First-principles data

- La2MgIn8 in P4/mmm: linear response in r2SCAN electron-phonon coupling λ 0.607
- Ti5Ge2C3 in R-3m: r²SCAN formation energy -0.93 eV per atom
- Th-Zn compound ThZn₃ in P6₃/mmc, No. 194: r²SCAN shear modulus 27.9 GPa, Young's modulus 75.8 GPa
- radium scandium oxide (Ra₂Sc₂O₅) in Pbam, No. 55: r²SCAN lattice thermal conductivity in its best direction at 300 K by the Boltzmann equation in r2SCAN 5.35 W/(m K)
- NaSrZrSbO6 in F-43m: r²SCAN volume 13.1 Å³ per atom
- spinel Al₂MgS₄, temperature: 300, mass of: Al, mass: 52.0: Boltzmann equation in r2SCAN, with Al's mass set to 52 mean lattice thermal conductivity at 300 K by the Boltzmann equation in r2SCAN, with one element's mass changed 8.66 W/(m K), lattice thermal conductivity in its best direction at 300 K by the Boltzmann equation in r2SCAN, with one element's mass changed 8.66 W/(m K), lattice thermal conductivity in its worst direction at 300 K by the Boltzmann equation in r2SCAN, with one element's mass changed 8.66 W/(m K), ratio of the best direction's lattice thermal conductivity to the worst's at 300 K by the Boltzmann equation in r2SCAN, with one element's mass changed 1.00, mean lattice thermal conductivity with one isotope of each element at 300 K by the Boltzmann equation in r2SCAN, with one element's mass changed 8.72 W/(m K), mean width of the phonons, as a share of their frequency, at 300 K by the Boltzmann equation in r2SCAN, with one element's mass changed 1.39 %
- Tl₂GeTe₅ in P4/mbm, No. 127: r2SCAN+rVV10 density 7.19 g/cm³, energy above competing phases -3 meV/atom, cohesive energy 2.85 eV/atom [experiment: density = 7.34 g/cm³ (tetragonal, X-ray density)]
- K2Ni3Se4 in Fddd, temperature: 600, bands: hse06, doping: 19: r2SCAN's bands fitted to HSE06's (with spin-orbit coupling) band gap of the bands used, in HSE06 with spin-orbit coupling, negative for an overlap 1.64 eV